1. sixfold-coordinated site on ScF3(100), reaction Sc(PMe3)2* + 3 F* → Sc vacancy + ScF3(PMe3)2(g) at a top Sc atom (originally bonded to 6 F), simulation cell with a 1.62 nm² cross-section parallel to the surface: rev-vdW-DF2//r2SCAN+rVV10 (remark: not checked against measurements; a state may be metastable; includes a rearrangement of the surface; the vacancy's form may be peculiar to r2SCAN+rVV10) desorption energy of the etch product 3.23 eV
2. amorphous-phase HfOF2, reaction Hf(HCOO)4* → Hf vacancy + Hf(HCOO)4(g) at a top Hf atom (originally bonded to 6 F), simulation cell with a 1.39 nm² cross-section parallel to the surface: HSE06-D3(BJ)//r2SCAN+rVV10 (remark: not checked against measurements; one site of one small amorphous model) desorption energy of the etch product 4.06 eV